Simulation summary

We ran binary-encounter-Bethe (BEB) theory on Hartree-Fock orbitals with an ωB97M-V threshold on gaseous BH2(NMe2) (name: (dimethylamino)borane) (remark: not checked against measurements) and found that its 10 eV total electron ionisation (EI) cross-section is 0.0481 Å², its 12 eV total electron ionisation (EI) cross-section is 0.317 Å², its 15 eV total electron ionisation (EI) cross-section is 1.02 Å², its 20 eV total electron ionisation (EI) cross-section is 3.13 Å², its 30 eV total electron ionisation (EI) cross-section is 6.50 Å² and its 50 eV total electron ionisation (EI) cross-section is 9.35 Å². We ran transition-state theory on rev-vdW-DF2//r2SCAN+rVV10 on MoCl5 adsorbed on a full inhibitor layer of 1,2,4-triazole (bound by triazole + NH2* → C2H2N3* + NH3; 3.4 per nm²), less one molecule per cell, on amorphous Si3N4 with 4.3 NH2 and 4.3 NH per 100 Å² of surface (slab cell with a surface area of 1.16 nm²) (remark: not checked against measurements; one patch of a glass that a learned potential made; the slab has a lower form; with estimated vibrations) and found that its Arrhenius activation energy for molecular desorption (400 °C) is 1.45 eV, its log10 of the first-order rate constant for molecular desorption in s⁻¹ at 250 °C is 4.2, its log10 of the first-order rate constant for molecular desorption in s⁻¹ at 400 °C is 7.3 and its log10 of the first-order rate constant for molecular desorption in s⁻¹ at 550 °C is 9.3. We ran PBEsol on HSE06 geometries on the Au_Si-F_i complex in diamond cubic silicon (space group Fd-3m) (charge -1, spin 1/2, about Cs symmetry, nucleus: Si with 4 Si at 2.36 Å, 3.8 Å from the atom with the most spin, mean of 2 alike) (remark: a mean over unlike nuclei or directions; sensitive to the k-mesh) and found that its spin density integrated over the atom's Voronoi cell is 0.016 electrons. We ran RPBE//rev-vdW-DF2 on an adlayer of Cp on Co(0001) (0.85 nm² cell) (remark: not checked against measurements) and found that its ΔE_f per adsorbate at 1.2 nm^-2 vs. CH4(g) and H2(g), mean is 6.26 eV, its ΔE_f per adsorbate at 2.4 nm^-2 vs. CH4(g) and H2(g), mean is 6.57 eV and its ΔE_f per adsorbate at 3.5 nm^-2 vs. CH4(g) and H2(g), mean is 6.99 eV. We ran HSE06 on r2SCAN geometries on an O atom (bonded to 4 Zn at 1.98 to 2.02 Å) in amorphous In-Zn-O with In:Zn = 1:3 (quenched sample no. 1, free of defects) (remark: such values missed their lab check; a learned potential made the glass) and found that its ¹⁷O quadrupolar coupling constant C_Q is -2.38 MHz. We ran optB88-vdW//rev-vdW-DF2 on the reaction Si3H8* → SiH3SiH2* + SiH3* on Si-terminated tetragonal MoSi2(112) precovered with 16.9 Si per nm² (lateral cell area: 1.24 nm²) (remark: the same calculation in rev-vdW-DF2 missed its lab check on clean surfaces' barriers; the layer has a lower arrangement that the search missed; the surface itself rearranges; counts from the reactant's rearranged layer) and found that its transition-state energy referenced to the vapor-phase reactant is 0.12 eV and its coverage-induced shift of the transition-state energy from its clean-surface value, both relative to the gas phase is 0.13 eV. We ran optB88-vdW on rev-vdW-DF2 geometries on an ordered monolayer of the phosphonic acid C12H11O3P (R-PO(OH)2 → RPO3H* + H*, R = biphenyl-4-yl, H* on a surface anion) on pristine (001) facet of monoclinic-phase HfO2 (coverage 2.53 molecules nm⁻², 2 per surface cell) (remark: this kind of calculation missed its lab check; such changes were mostly too negative; protons moved, so the layer isn't quite the equation's product; includes a rearrangement of the surface) and found that its ΔΦ (vacuum level shift, no band bending) is -0.97 eV. We ran DD-PBE0 on HSE06 geometries on B_i in zinc blende SiGe (an ordered alloy, charge 0, spin 1/2, about Cs symmetry, nucleus: Ge with 4 Si at 2.41 to 2.47 Å, 3.47 Å from the atom with the most spin) (remark: this charge is never the stable one) and found that its spin density integrated over the atom's Voronoi cell is 0.026 electrons.